According to r²SCAN+rVV10, Ge-doped antipolar orthorhombic Pbca ZrO₂ with 6.25% of the cation sites occupied by Ge (film constrained in plane to the (111) net of the polar phase, biaxially strained by +3%, own lowest-energy orientation, alloy modeled by one Zr₃₀Ge₂O₆₄ SQS) has a Ge effective coordination number of 4.8, an average length of bonds to Ge of 1.881 Å, a Zr effective coordination number of 6.6, an average length of bonds to Zr of 2.161 Å, an O effective coordination number of 3.2 and an average length of bonds to O of 2.135 Å.